Calculations on Sr2ZrTiO6 (I4/m) (+3% isotropic strain within the (110) plane) with rigid-ion Morse (force field) yield a mean atomic volume of 14 Å³ per atom. Calculations on InAl2P2Sb (P3m1) with r²SCAN+D3(BJ)-ATM (remark: without LO-TO splitting) yield a top zone-centre optical mode of 432 cm^-1. Calculations on CrTiC2 (R-3m) with DFT-PBE (remark: doubtful) yield a calculated density of 5.593 g/cm3, an average distance from each atom to its closest neighbor of 2.078 Å, an a of 2.958 Å, a lattice parameter c of 14.56 Å and an average distance from the Ti site to its 6 nearest neighbors of 2.132 Å. Calculations on WReS4 (P-6m2) with DFT-PBE yield a DOS within ~0.2 eV of E_F of 0.492 states/eV per atom, a spin polarization near the Fermi level of 25.38 % and a maximum spin magnetic moment on a single atom of 0.496 Bohr magnetons. With DFT-PBEsol, we obtain for PbGe5 (C2/m) (+1.5% uniaxial strain along [100]) a DOS within ~0.4 eV of E_F of 0.211 states/eV per atom and a stress along the uniaxial loading direction (positive for tension) of 1.174 GPa. Calculations on Nb2CN (R-3m) (+1% isotropic strain within the (10-10) plane) with DFT-r2SCAN yield a DOS within ~0.2 eV of E_F of 0.290 states/eV per atom and a ⟨v_F⟩ of 7.653 10⁵ m/s. With GFN1-xTB (tight binding), we obtain for SiGe (I-4m2) (+2% uniaxial strain along [110]) a lowest zone-centre optic mode frequency (negative when imaginary) of 73.18 cm^-1. With PW91, we obtain for Fe3C (Pnma) a DOS within ~0.4 eV of E_F of 0.958 states/eV per atom, a spin polarization near the Fermi level of -5.57 % and a maximum spin magnetic moment on a single atom of 1.852 Bohr magnetons.